Compound, Symmetry, Theory, Magnetic moment [Bohr magnetons per atom]
Nb-Mo-Cr compound Nb2MoCr, Imma, r²SCAN, 0.12
K2AgCeBr6, P21/c, r2SCAN+U, 0.10
yttrium iron antimonide YFeSb2, P4/nmm, r²SCAN, 0.77
Ni-Ru-Zn compound Ni2RuZn, P4/mmm, r²SCAN, 0.00
Fe-Ni-Pd compound Fe2Ni9Pd, P4/mmm, r²SCAN, 1.08
Li2Cu2NpTe4, C2/m, r2SCAN+rVV10, 0.37
La-Co-Ag-In compound La2CoAgIn, P4/mmm, r²SCAN, 0.00
Zr-Ru-Al compound Zr2RuAl3, P63/mmc, r²SCAN, 0.09